With hybrid DFT (HSE06), we obtain for a N-for-C substitution adjacent to a Cl-for-C substitution in 4H-silicon carbide (P63mc, no. 186) (4H polytype, charge -1, spin 1/2, on the hexagonal site of C and the hexagonal site of C, about C1 symmetry, nucleus: Cl with 2 Si at 2.14 to 2.43 Å, part of the defect, 2.43 Å from the atom with the most spin) (remark: the isotropic part lacks core polarization; in a test radical the isotropic part was over 25% off the all-electron value) a smallest-magnitude principal component of A(³⁵Cl) of 38.3 MHz, an intermediate-magnitude principal value of the ³⁵Cl hyperfine tensor of 38.4 MHz and a largest-magnitude principal value of the ³⁵Cl hyperfine tensor of 47.6 MHz.